SevenNet-0 (machine-learned potential) gives In2GaAlSe6 (space group #187) a Voigt–Reuss–Hill shear modulus of 6.04 GPa, a modulus of elasticity (Hill average) of 17.48 GPa, an elastic constant C11 of 63.15 GPa, an elastic constant C12 of 62.54 GPa, an elastic constant C13 of 39.87 GPa and an elastic constant C33 of 77.44 GPa.

PBE predicts that a 2D slab of hafnium disulfide (uniaxially strained by +4% along a shortest lattice vector, transverse dimensions unchanged) has a valence band maximum below the vacuum level of 6.45 eV.

WC predicts that NbMoSe4 (space group #187) ((0001) in-plane biaxial strain of -3.6%) has a density of states within about 0.2 eV of the Fermi energy of 0.534 states/eV per atom.

PET-MAD-S 1.6 (machine-learned potential) gives Ga3NPAs (space group #44) a mean atomic volume of 17.7 Å³/atom.